Computed values

- BaIrInSn in R3m: DFT (r2SCAN) hyperbolic spectral bandwidth Δ(ħω) 0.00 eV, mean imaginary dielectric constant ε₂ due to interband transitions at wavelengths of 800 to 2500 nm 21
- Sn2In5Ca4 in #10: DFT (r2SCAN) hyperbolic spectral bandwidth Δ(ħω) 0.00 eV, mean imaginary dielectric constant ε₂ due to interband transitions at wavelengths of 800 to 2500 nm 41
- Rh8GeSb2 in #71: DFT (r2SCAN) hyperbolic spectral bandwidth Δ(ħω) 0.00 eV, mean imaginary dielectric constant ε₂ due to interband transitions at wavelengths of 800 to 2500 nm 52
- Sr3IrC4 in C2/m: DFT (r2SCAN) hyperbolic spectral bandwidth Δ(ħω) 0.02 eV, mean imaginary dielectric constant ε₂ due to interband transitions at wavelengths of 800 to 2500 nm 4.6